## the sublimation Cu(OAc)(s) → Cu(OAc)(g), chain structure, space group P21/m, 4 formula units per primitive cell
PBE0-D4//rev-vdW-DF2 results
remark: the same calculation in rev-vdW-DF2 missed its lab check on differences between like compounds; a free molecule has an imaginary mode
magnitude of the static lattice energy (vibrations neglected): 260.3 kJ mol⁻¹
sublimation enthalpy ΔH<sub>sub</sub> at 298 K: 252.8 kJ mol⁻¹
D4 term of the sublimation energy excluding zero-point and thermal effects: 65.0 kJ mol⁻¹

## AlN (aluminium nitride), strontium dopant on an aluminum site (SrAl), charge state -1, free-carrier scattering neglected, defect concentration 1 × 10²⁰ cm⁻³
HSE06 (partly with r2SCAN force constants) + T-matrix and Boltzmann transport results
remark: the same calculation in r2SCAN missed its lab check on dopants that give free carriers; the defect's scattering is probably a little low
300 K lattice thermal conductivity k<sub>⊥c</sub>: 115 W/m·K
κ<sub>ph</sub>(300 K) along c: 115 W/m·K

## amorphous Al<sub>2</sub>O<sub>3</sub> film surface with an areal OH density of 7.2/nm², WCl5 adsorbed on a full inhibitor layer of acetylacetone (enol) (bound by Hacac + OH* → C5H7O2* + H2O; 3.6 per nm²), less one molecule per cell,, simulation cell cross-section 1.11 nm²
HSE06-D3(BJ)//r2SCAN+rVV10 results
remark: not checked against measurements; one patch of a glass that a learned potential made; the slab has a lower form
molecular adsorption energy (negative if bound): -1.32 eV

## amorphous oxide with a metal composition of In:Ga:Zn = 2:1:3, In atom (bonded to 5 O at 2.05 to 2.21 Å), defect-free, melt-quenched sample 1
HSE06 on r2SCAN geometries results
remark: such values missed their lab check, which had only other elements; a learned potential made the glass; the sign means little, as η is near 1
¹¹⁵In quadrupolar coupling constant C_Q: -293 MHz

## amorphous In<sub>2</sub>O<sub>3</sub> (a-In<sub>2</sub>O<sub>3</sub>), O atom (bonded to 4 In at 2.09 to 2.18 Å), defect-free, melt-quenched sample 4
HSE06 on r2SCAN geometries results
remark: such values missed their lab check; a learned potential made the glass
nuclear quadrupole coupling constant C_Q of ¹⁷O: -2.21 MHz

## O-site N dopant in amorphous InGaZnO (In/Ga/Zn = 3/1/1), on O site, pre-defect bond distances to Zn/In/In = 1.91/2.02/2.03 Å, E<sub>C</sub> − E<sub>F</sub> = 0, w.r.t. ½N<sub>2</sub> and ½O<sub>2</sub>
HISS results
remark: a learned potential made the glass; not checked against measurements, and a related check on crystals missed; a single hole may be bound too weakly; one site in one model
energy of formation for charge state 0: 4.76 eV

## the reaction Nb(CH3)Cl2* → Nb(CH3)Cl* + Cl* on Si-terminated NbSi2(10-12)
harmonic transition-state theory on optB88-vdW//rev-vdW-DF2 results
remark: the same calculation in rev-vdW-DF2 missed its lab check on barriers
base-10 logarithm of the per-site reverse rate constant in s⁻¹ at 300 °C and unit coverages: 8.4

## cubic boron monoarsenide, aluminum dopant on a boron site (AlB), neutral charge state
HSE06 results
isotropic on-site force constant of Al: 18.2 eV/Å²

## bare Ru(0001), band of the antisymmetric deformation of CH3 bonded to Ru and Si (mixed with the antisymmetric deformation of CH3 bonded to Si; the higher in wavenumber of 2 such; 2 modes per cell) at the reacting site before the step Cl* + SiMe3* → SiMe3Cl (earlier: SiMe3Cl dissociates at its bond to Cl), 1.0 nm² cell
rev-vdW-DF2 results
remark: not checked against measurements
IR intensity per cell from the dynamic dipole normal to the surface: 0.9 km/mol

## amorphous indium-zinc oxide (1:1 In:Zn), In atom (with a share of the trapped electrons; neighbours O at 2.09, 2.15, 2.38 and 2.54 Å; nearest metal Zn at 2.61 Å; 3.06 Å from the defect) at interstitial H (charge -1; as a hydroxyl; nearest metals In at 2.7 Å, In at 2.7 Å, In at 2.9 Å, In at 3.1 Å and Zn at 3.1 Å)
HSE06 ΔSCF on r2SCAN geometries results
remark: not checked against measurements; a learned potential made the glass; it may ionize in a larger cell; metals trap two of the electrons, and in HSE06 such forms are almost never as stable as charge +1; includes a lasting rearrangement of the glass; without the cell's charged background, about 0.2 eV higher per unit of positive charge
XPS chemical shift ΔE<sub>b</sub> of the In 3d level relative to its mean in the defect-free film: -0.46 eV

## perovskite LaScO3, (110) film at -2% biaxial strain, space group Pnma
r2SCAN+rVV10 results
remark: not checked against measurements
average distance from La to its bonded neighbors: 2.513 angstrom
min. La bond length: 2.363 angstrom
ECoN(La): 6.9
greatest distance of any La atom from its ideal site: 0.29 angstrom
average distance from Sc to its bonded neighbors: 2.087 angstrom
min. Sc bond length: 2.064 angstrom

## bare TiN(100) surface, reaction Ru(chd)(CO)3 → Ru(chd)(CO)2* + CO* (Ru(chd)(CO)3 = tricarbonyl(1,3-cyclohexadiene)ruthenium) at a full inhibitor layer of pyridine (bound by pyridine → C5H4N* + ½ H2; 4.5 per nm²), less one molecule per cell,, simulation cell cross-section 1.78 nm²
r2SCAN+rVV10 results
remark: not checked against measurements
transition-state level, with the zero of energy at the separated reactants: 1.06 eV
ΔE‡ (from the adsorbed state): 1.63 eV
ΔE‡ shift of the TS level by the inhibitor (inhibited − uninhibited, best site on each): 1.99 eV
reaction energy from the separated reactants to the adsorbed products: 0.17 eV

## diffusion of the Si self-interstitial along the coincidence interface of C54 TiSi2(001) with Ru(0001), matched at 1:3 surface cells, rotated by 29.9°, Ru strained by 2% and 1.4%, with a the shortest axis and c the longest
PBEsol results
remark: the same calculation in r2SCAN missed its lab check; an idealized interface
migration activation energy E<sub>a</sub>,m parallel to [110]: 0.13 eV
in-plane diffusion barrier normal to [110]: 0.13 eV
lowest activation energy for migration along the boundary minus that in the bulk: 0.03 eV
migration barrier in the easiest direction minus the bulk's, plus the segregation energy: -0.33 eV

## fluorinated wurtzite ZnO(10-10), with 11.9 F per nm², surface Zn atom (bonded to 3 O and F; 2.6 Å below the surface's top heavy atom; one of 4 alike)
PBEsol ΔSCF on r2SCAN+rVV10 geometries results
remark: its lab check passed, but had no case like this; the surface is metastable, as it has a lower form
ΔBE(Zn 2p3/2) vs. the substrate peak: 0.05 eV

## an adlayer of CH3CH(CH2)CH3 on Al/Ni-terminated NiAl(110), 0.94 nm² cell
r2SCAN+rVV10//rev-vdW-DF2 results
remark: not checked against measurements; the surface itself rearranges; at best metastable in rev-vdW-DF2; a forced packing, past saturation
average formation energy per adsorbate with respect to CH<sub>4</sub> and H<sub>2</sub> gases, 7.5 adsorbates/nm²: 4.87 eV

## C interstitial inside the layer of free-standing monolayer 2H-MoSe<sub>2</sub>
r2SCAN+rVV10 results
remark: the same atoms are lower as another defect; such values missed their lab check
trap level E<sub>t</sub> − E<sub>v</sub> (0/+): -0.04 eV
trap depth E<sub>c</sub> − E<sub>t</sub> (0/+): 1.61 eV
vacuum-referenced (+1/0) charge transition level: -5.62 eV